Computed values

PBEsol ΔSCF on HSE06 geometries gives a Hf atom (bonded to 4 O at 1.92 to 2.27 Å and 1 Si at 2.81 Å; 2.0 Å from the defect's centre; 1.6 Å into the amorphous HfSiO4 from the interface) at an O vacancy (charge 0; 2.8 Å into the amorphous HfSiO4 from the interface) in a stack of HfSiO4 on Si(001) (remark: atoms' shifts narrowly missed their lab check; one small model of the interface; includes a wider rearrangement of the stack; atoms move off their sites; a final state kept from drawing electrons into an empty level; the frozen core made Hf's shifts 21% too large in test molecules) a Hf 4f core-electron binding energy shift (ΔCEBE), zeroed at the interior average of the amorphous HfSiO4 film without the defect of -0.90 eV, a Hf 4f initial-state shift with respect to the average binding energy in the interior of the amorphous HfSiO4 without the defect of -0.42 eV and a final-state shift ΔE_FS(Hf 4f) vs. the mean line inside a-HfSiO4 without the defect of -0.48 eV. HSE06 ΔSCF gives a Hf atom (bonded to 6 O at 2.05 to 2.32 Å and 1 Si at 2.82 Å; 1.9 Å from the defect's centre; 1.0 Å into the monoclinic HfO2 from the interface) at an O vacancy (charge 0; 0.6 Å into the amorphous SiO2 from the interface) in a stack of monoclinic HfO2(001) on amorphous SiO2 (remark: atoms' shifts narrowly missed their lab check; one small model of the interface; the frozen core made Hf's shifts 21% too large in test molecules) a Hf 4f core-level shift relative to the mean binding energy inside the defect-free monoclinic HfO2 of 0.30 eV.